At the optB88-vdW level, CaO2 (Immm) shows a calculated E_g of 1.82 eV.

At the r2SCAN meta-GGA level, RbSc2Cl7 (Cmmm) (+3% biaxial strain in the (001) plane, other dimensions held) shows a lowest optical phonon frequency at Γ (imaginary shown as negative) of 33.78 1/cm, an average ε_∞ of 3.366 and a zero-frequency electronic refractive index (directional average) of 1.835.

At the r2SCAN meta-GGA level, Ti5Mo (P-3m1) shows a ρ of 5.594 g/cm^3, a mean nearest-neighbour distance of 2.732 Å, a unit cell dimension a of 4.512 Å, a lattice parameter c of 5.645 Å and a first-shell ⟨d⟩ at the Ti site of 2.939 Å.

According to GGA-PBEsol, Ba2CaBi2 (P-3m1) has a mean atomic volume of 41.4 Å³/atom.